Computed values

r2SCAN with HSE06 band edges predicts that Mg on Ga's site in Ga4SnS7 [Pc] (site 2a at 0.5 0.07 0.0, in the growth that favours it most) has a defect formation energy E^f for a mid-gap Fermi level of 0.41 eV.
r2SCAN with HSE06 band edges predicts that F incorporated on the O sublattice in ilmenite-type magnesium titanium trioxide (growth conditions giving the lowest defect formation energy) (remark: further charges may be stable) has a defect formation energy E^f for a mid-gap Fermi level of -1.04 eV.
r2SCAN with HSE06 band edges predicts that Pm incorporated on the Zn sublattice in zinc monoxide (growth conditions giving the lowest defect formation energy) (remark: further charges may be stable) has a defect formation energy E^f for a mid-gap Fermi level of -0.14 eV.
r2SCAN with HSE06 band edges gives Br incorporated on the S sublattice in strontium trisulfide [P-42_1m, tetragonal] (4e site at (0.18, 0.68, 0.47), most favorable growth conditions for the defect) a defect formation energy E^f for a mid-gap Fermi level of 1.29 eV.